Calculations on AlGa₂Mn₃ [Cmmm, No. 65] with r2SCAN meta-GGA yield an Al NQCC (absolute value) of 4.54 MHz and a highest NQR transition frequency for Al of 1.36 MHz.

With r2SCAN+rVV10, we obtain for BeRb₂AsH [P2₁/m, No. 11] an As NQCC (absolute value) of 35.9 MHz, a highest NQR transition frequency for As of 19.7 MHz, a V_zz(H) of 0.75 ×10²¹ V/m², an asymmetry parameter of the electric field gradient at H of 0.16, a H NQCC (absolute value) of 0.052 MHz and a highest NQR transition frequency for H of 0.041 MHz.

Calculations on GaCo₄Mn₃ [I4/mmm, No. 139] with r2SCAN meta-GGA yield a Ga NQCC (absolute value) of 0.601 MHz and a highest NQR transition frequency for Ga of 0.300 MHz.

With r2SCAN meta-GGA, we obtain for InNbTa [I4mm, No. 107] a Nb NQCC (absolute value) of 16.8 MHz, a highest NQR transition frequency for Nb of 2.80 MHz, a V_zz(In) of -8.17 ×10²¹ V/m², an asymmetry parameter of the electric field gradient at In of 0.00, an In NQCC (absolute value) of 152 MHz and a highest NQR transition frequency for In of 25.4 MHz.

With r2SCAN meta-GGA, we obtain for Os₂Nb₂La [I4/mmm, No. 139] a Nb NQCC (absolute value) of 81.2 MHz and a highest NQR transition frequency for Nb of 13.5 MHz.

With r2SCAN+rVV10, we obtain for Fr2AuOH [P21/m] a H NQCC (absolute value) of 0.302 MHz and a highest NQR transition frequency for H of 0.227 MHz.

With r2SCAN meta-GGA, we obtain for AlCu₂Yb₂ [Immm, No. 71] an Al NQCC (absolute value) of 4.34 MHz and a highest NQR transition frequency for Al of 1.29 MHz.

With r2SCAN+rVV10, we obtain for MnZn₄Te₅ [I4̄, No. 82] a Mn NQCC (absolute value) of 1.01 MHz and a highest NQR transition frequency for Mn of 0.303 MHz.

With r2SCAN meta-GGA, we obtain for Mg3Ni2Ga [Fd-3m] a Ni NQCC (absolute value) of 9.40 MHz, a highest NQR transition frequency for Ni of 4.70 MHz, a V_zz(Ga) of -6.84 ×10²¹ V/m², an asymmetry parameter of the electric field gradient at Ga of 0.00, a Ga NQCC (absolute value) of 28.3 MHz and a highest NQR transition frequency for Ga of 14.1 MHz.

With r2SCAN+rVV10, we obtain for RbBBr3 [Pnnm] a B NQCC (absolute value) of 2.31 MHz and a highest NQR transition frequency for B of 1.16 MHz.

With r2SCAN meta-GGA, we obtain for ZrSrN₂ [P4/nmm, No. 129] a Zr NQCC (absolute value) of 5.97 MHz and a highest NQR transition frequency for Zr of 1.79 MHz.

Calculations on CuRuLa₄ [C2/c, No. 15] with r2SCAN meta-GGA yield a Cu NQCC (absolute value) of 8.89 MHz and a highest NQR transition frequency for Cu of 4.87 MHz.

Calculations on Nb2Cr2C3 [C2/m] with r2SCAN meta-GGA yield a Cr NQCC (absolute value) of 14.1 MHz and a highest NQR transition frequency for Cr of 7.16 MHz.

With r2SCAN meta-GGA, we obtain for ScGe [Cmcm, No. 63] a Ge NQCC (absolute value) of 40.9 MHz and a highest NQR transition frequency for Ge of 6.81 MHz.

With r2SCAN+rVV10, we obtain for PtLiH₂F₈ [P1̄, No. 2] a H NQCC (absolute value) of 0.255 MHz and a highest NQR transition frequency for H of 0.192 MHz.

With r2SCAN meta-GGA, we obtain for SrGaAtO6 [P-31c] an O NQCC (absolute value) of 8.40 MHz and a highest NQR transition frequency for O of 2.44 MHz.